First-principles data

DD-r²SCANH run on Ga3Al5P6As2 in Pm, neutral As-on-P antisite defect (As_P) (site 1 of 6), 32-atom cell finished: calculated widest gap near the Fermi level = 2.167 eV, calculated gap between filled and empty levels = 2.167 eV
r²SCAN run on VB in Pnma, neutral missing B atom (Va_B), 32-atom cell, V-rich finished: formation energy = 1.5 eV
HSE run on In3Ga4P5As2 in Cm, neutral Ga-on-As antisite defect (Ga_As) (next to 4 Ga), 42-atom cell (remark: doubtful: the moment doesn't fit the electron count, so bands are partly filled on this k-mesh) finished: calculated gap between filled and empty levels = 0.000 eV, net spin moment of the cell = 1 μB, largest spin moment on one atom = 0.094 μB
LDA run on G-phase Ti6Ni7Al16 (remark: doubtful: it includes the strain energy of another functional's geometry) finished: formation energy = -0.6 eV/atom
BLYP+SOC run on AlB2-type CrB2(10-11) surface, 3.9 Å film finished: calculated band gap = 0.0 eV; vs lab value: bulk CrB2 (P6/mmm): band gap = 0 eV (a metal, no gap)
PET-MAD-S 1.6+D3(BJ) (machine-learned potential) run on Cu2HgSiSe2Te2 in C2, Cl substituting for Se (Cl_Se), 1 in 8 finished: substitution energy = 0.2 eV
vdW-DF3-opt1 run on CsLaCdTe3 in Cmcm, neutral missing Cd atom (v_Cd), 36-atom cell, from the pure elements (remark: doubtful: it includes the strain energy of another functional's geometry) finished: formation energy = 2.3 eV
MACE-MPA-0+D3(BJ) (machine-learned potential) run on In8Te4Se3S in P3m1, Sb substituting for Te (site 1 of 4), 1 in 12 finished: substitution energy = 1.0 eV
HISS run on In2MnZr2S6(010) surface in C2/m, 10.9 Å film (remark: not the ground state) finished: calculated band gap = 1.8 eV
LDA run on Ni3Si4(010) surface in C2/m, 9.0 Å film finished: work function = 5.1 eV
rVV10 run on WVS4 in P-3m1, Sc substituting for vanadium (Sc_V), 1 in 6 finished: substitution energy = -0.5 eV
r²SCAN run on YNi4Ge in Cmmm finished: volume = 14 Å³/atom
GAM run on HfCu4Zn in F-43m, neutral Hf-on-Cu antisite defect (Hf_Cu), 24-atom cell, from the pure elements (remark: doubtful: it includes the strain energy of another functional's geometry) finished: formation energy = 3.1 eV
r²SCAN run on SnSi3C2Ge2 in Fmm2 (remark: doubtful: the k-mesh, or the interpolation on it, may be too coarse) finished: lattice constant a = 6.385 Å, lattice constant b = 7.755 Å
OFR2 run on Be2CdZn2Se5 in R3m finished: calculated widest gap near the Fermi level = 1.571 eV, calculated gap between filled and empty levels = 1.571 eV
GGA-PBEsol run on Mn5Fe5Ga2 in C2/m (remark: doubtful) finished: density of states within about 0.4 eV of the Fermi level = 0.944 states/eV per atom, spin polarisation near the Fermi level = 4.09 %, shear modulus (Hill average) = 114.3 GPa, Young's modulus (Hill average) = 287.3 GPa, largest spin moment on one atom = 1.840 μB, Poisson's ratio (Hill average) = 0.257